{"compound": "CrTiO4", "space_group": "No. 88", "method": "r2SCAN+U", "density [g/cm³]": 4.56, "energy above competing phases [meV/atom]": 50, "states at Fermi level [per eV per atom]": 0.04}